gas-phase reaction ScCp2Et → ScCp2 + Et by a collision-limit estimate on ωB97M(2)//PBE0-D3(BJ) (remark: not checked against measurements) => upper limit of log10 k∞ (k∞ in s⁻¹) at 200 °C -8.0, upper limit of log10 k∞ (k∞ in s⁻¹) at 300 °C -3.2, upper limit of log10 k∞ (k∞ in s⁻¹) at 400 °C 0.3